Ba3As14 (011)/ZnAs (001) stack by r2SCAN+rVV10 with HSE06 band edges → ΔEv (Ba3As14 relative to ZnAs) -0.56 eV, ΔEc (Ba3As14 relative to ZnAs) 0.24 eV